Ba2BiIrO6 (R-3) by time-dependent r²SCAN -> main peak of electron energy loss by TDDFT 27.1 eV
C2GaMo5 (Immm) by time-dependent LDA -> main peak of electron energy loss by TDDFT 24.6 eV
CrPRu (Pnma) by time-dependent r²SCAN -> main peak of electron energy loss by TDDFT 24.1 eV
Ca2FeIrO6 (P21/c) by time-dependent r²SCAN -> main peak of electron energy loss by TDDFT 35.8 eV
MnMoO6Sr2 (I4/mmm) by time-dependent r²SCAN -> main peak of electron energy loss by TDDFT 30.5 eV
Al3BP4 (P-43m) by time-dependent r²SCAN -> main peak of electron energy loss by TDDFT 17.8 eV
BNd (Cmcm) by time-dependent r²SCAN -> main peak of electron energy loss by TDDFT 14.2 eV
monoclinic BaIrO3 (C2/m) by time-dependent r²SCAN -> main peak of electron energy loss by TDDFT 28.3 eV
MnC6H2O4N2·2H2O (P-1) by time-dependent r²SCAN -> main peak of electron energy loss by TDDFT 24.2 eV
hexagonal close-packed Os by time-dependent r²SCAN -> main peak of electron energy loss by TDDFT 31.8 eV
CFe2Sc2Si2 (C2/m) by time-dependent LDA -> main peak of electron energy loss by TDDFT 18.9 eV
CaGaSn (P63/mmc) by time-dependent r²SCAN -> main peak of electron energy loss by TDDFT 13.1 eV
NiS8V4 (C2/m) by time-dependent r²SCAN -> main peak of electron energy loss by TDDFT 22.7 eV
Li2Sm2Si3 (Cmcm) by time-dependent r²SCAN -> main peak of electron energy loss by TDDFT 15.3 eV
LiCuAl2S4 (I-4) by time-dependent r²SCAN -> main peak of electron energy loss by TDDFT 18.7 eV
B2GdRu3 (P6/mmm) by time-dependent LDA -> main peak of electron energy loss by TDDFT 31.0 eV
O6RuSr3 (P21/c) by time-dependent LDA -> main peak of electron energy loss by TDDFT 31.9 eV
AlNa3P2 (Ibam) by time-dependent r²SCAN -> main peak of electron energy loss by TDDFT 13.4 eV
Al2B6Sc (P6/mmm) by time-dependent r²SCAN -> main peak of electron energy loss by TDDFT 22.0 eV
MnS6Ti2 (P-3m1) by time-dependent r²SCAN -> main peak of electron energy loss by TDDFT 21.7 eV
Pu4C2Cl5 (Immm) by time-dependent r²SCAN -> main peak of electron energy loss by TDDFT 29.6 eV
B2 MgY (Pm-3m) by time-dependent r²SCAN -> main peak of electron energy loss by TDDFT 11.7 eV
PV2 (Pnma) by time-dependent LDA -> main peak of electron energy loss by TDDFT 22.6 eV
CaBe2Ge2-type As2Ni2Pr by time-dependent r²SCAN -> main peak of electron energy loss by TDDFT 18.0 eV